First-principles data

LiCd₂InTe₂Se₂ (Fmm2, #42) was studied in LAK (remark: doubtful: it includes the strain energy of another functional's geometry), where its LiCd₂InTe₄–LiCd₂InSe₄ mixing energy (I-42m endmembers as reference) equals 14.67 meV atom⁻¹.